DFT results

1. adsorbate-free Rh(111), surface Rh atom (bonded to 9 Rh, and to W of the adsorbate; 0.1 Å above the adsorbate-free surface's top heavy atom; one of 2 alike) beside the adsorbed product of the step WCl4* → WCl3* + Cl* (earlier: WCl5 dissociates at its bond to Cl), 1.01 nm⁻² coverage: r2SCAN ΔSCF on r2SCAN+rVV10 geometries (remark: its lab check passed, but had no case like this; the product may have lower forms) core-level Rh 3d5/2 binding energy (from the Fermi level, calibrated to one measured line) 307.25 eV, core-level Rh 3d5/2 binding-energy shift (relative to the substrate's own line) 0.03 eV, initial-state part of the Rh 3d5/2 shift (relative to the substrate's own line) -0.27 eV, final-state (screening) part of the Rh 3d5/2 shift (relative to the substrate's own line) 0.30 eV